Simulation summary

Calculations on tetragonal Sc2MoO6 (P4_2/mnm) with PBEsol, harmonic yield a lowest Γ-point optical phonon frequency (PBEsol, negative if imaginary) of 52 cm⁻¹, a PBEsol wavenumber of the highest mode at q = 0 with no LO-TO correction of 817 cm⁻¹, a min ω_ph(q) over cell-doubling q (PBEsol, < 0 if imaginary) of 30 cm⁻¹, a PBEsol minimum phonon frequency ω_min (negative if imaginary, otherwise set to 0) of 0 cm⁻¹, a PBEsol highest phonon frequency ω_max of 817 cm⁻¹ and a mean vibrational frequency calculated with the PBEsol functional of 364 cm⁻¹.